Calculated properties

## unsupported 6-cation-layer (001) slab cleaved from ferroelectric o-HfO₂ (Pca21), polar axis c, with 2 × (OH⁻ added on the positive face and H⁺ added on the negative face) per 26 Å² cell, faces named by its polarization as cut
LDA on r2SCAN+rVV10 geometries results
remark: not checked against measurements; the film left that phase as it relaxed, and what it became depends on the search; rough, as the bare film leaves this phase
energy change from the bare film (per pair of charges put on the faces, taking up H2O, negative if favorable): -2.544 eV